Simulation summary

| Compound | Symmetry | System | Functional | Remark | Conduction band minimum below the vacuum level [eV] |
|---|---|---|---|---|---|
| LiCrSe2 | - | (11-20) film, about 7 Å thick ({110} on the underlying cubic axes), with Na for the outermost Li | r2SCAN | - | 4.13 |
| Sr2SiO4 | P2_1/m, #11 | (100) face, d_slab = 10.4 Å | r2SCAN | - | 1.78 |
| ZrCaO3 | - | (010)-oriented slab, thickness ≈ 10 Å, indices referred to the ordered cell, Sr substituted for the outermost Ca | mBEEF | - | 1.24 |
| InAuTe2 | I-42m, #121 | (001) face, d_slab = 20.7 Å | HSE06 | doubtful: the cell may not be fully relaxed | 4.04 |